Simulation summary

Q: What does DFT-r2SCAN give for a neutral Y vacancy (next to 6 Al and 1 Pt) in Y4PtAl3 (Pmm2) (32-atom cell)?
A: The mean outward relaxation of the nearest neighbours around the defect is -0.119 Å and the largest displacement of a host atom is 0.353 Å.

Q: What does DFT-r2SCAN give for a neutral O-site vacancy (V_O) in BaPtBiO6 (P312) (supercell of 27 atoms)?
A: The mean outward relaxation of the nearest neighbours around the defect is 0.148 Å and the largest displacement of a host atom is 0.504 Å.

Q: What does DFT-r2SCAN give for neutral antisite Mg on the Ag sublattice (Mg_Ag) (8-fold site) in Mg3Ag4Al (R-3m) (supercell of 32 atoms)?
A: The mean outward relaxation of the nearest neighbours around the defect is 0.083 Å and the largest displacement of a host atom is 0.091 Å.

Q: What does DFT-r2SCAN give for neutral antisite Mn on the Ge sublattice (Mn_Ge) (site 1 of 3) in La2Cu3MnGe4 (P-4m2) (supercell of 30 atoms)?
A: The mean outward relaxation of the nearest neighbours around the defect is 0.062 Å and the largest displacement of a host atom is 0.137 Å.